DFT results

We ran r²SCAN+rVV10 on InGeSiAs (Pmn2<sub>1</sub>, orthorhombic) (remark: without LO-TO splitting) and found that its highest Γ-point phonon frequency is 398 1/cm.
When Na<sub>2</sub>NiTiO<sub>4</sub> (Pbcm, orthorhombic) is calculated with r²SCAN+U (remark: without LO-TO splitting), the highest Γ-point phonon frequency is 667 1/cm.
We ran HSEsol on Li2Zr3Pt2AuIn3 (I-4m2) (remark: without LO-TO splitting) and found that its highest Γ-point phonon frequency is 390 1/cm.
We ran r²SCANh on Ca<sub>3</sub>HgTi<sub>4</sub>O<sub>12</sub> (P2<sub>1</sub>/m, monoclinic) (remark: without LO-TO splitting) and found that its highest Γ-point phonon frequency is 821 1/cm.